First-principles data

When tetragonal ScGaAl2N4 (space group P-42m, No. 111) is calculated with MACE-MPA-0 (machine-learned potential) (remark: without LO-TO splitting), the top optical phonon is 692 cm⁻¹.
When VMoC (space group R3m) is calculated with SevenNet-l3i5 (machine-learned potential) (remark: without LO-TO splitting), the top optical phonon is 612 cm⁻¹.